Computed values

| formula | space group | functional | magnetic moment per atom [Bohr magnetons per atom] |
|---|---|---|---|
| NaZnAs | P4/nmm, no. 129 | r2SCAN | 0.00 |
| antiperovskite La3InN | - | r2SCAN | 0.00 |
| K2GeF6 | P-3m1 | r2SCAN | 0.00 |
| Rb2AgTaS4 | Fddd, no. 70 | r2SCAN+rVV10 | 0.00 |
| zuktamrurite (FeP2) | - | r2SCAN | 0.00 |
| KSbSe2 | R-3m | r2SCAN+rVV10 | 0.00 |
| BeTe | F-43m, no. 216 | r2SCAN | 0.00 |
| MoH2 | Fm-3m, no. 225 | r2SCAN | 0.00 |
| cubic K2LiAlF6 | Fm-3m, no. 225 | r2SCAN | 0.00 |
| AgMg2InS4 | Cm, no. 8 | r2SCAN | 0.00 |
| YAgS2 | R3m, no. 160 | r2SCAN | 0.00 |
| Tl2HgSiSe4 | I-42m, no. 121 | r2SCAN+rVV10 | 0.00 |
| Ir2CdB2 | I4/mmm, no. 139 | r2SCAN | 0.00 |
| double perovskite Ba2YSbO6 | Fm-3m | r2SCAN | 0.00 |
| Zr2PdH2 | I4/mmm, no. 139 | r2SCAN | 0.00 |
| KAgTe | P6_3/mmc, no. 194 | r2SCAN+rVV10 | 0.00 |
| elpasolite Cs2LiYCl6 | Fm-3m | r2SCAN+rVV10 | 0.00 |
| TlLuTe2 | R-3m, no. 166 | r2SCAN+rVV10 | 0.00 |
| Cr3GaN | P-4m2, no. 115 | r2SCAN | 0.00 |
| RbPbI3 | Cmcm | r2SCAN+rVV10 | 0.00 |
| KLiTe | P6_3/mmc, no. 194 | r2SCAN+rVV10 | 0.00 |
| half-Heusler ScPtSb | - | HSE06+D3 | 0.00 |
| Na2Zn(CO3)2 | R-3m, no. 166 | r2SCAN | 0.00 |
| beta-HfNBr | - | r2SCAN+D4 | 0.00 |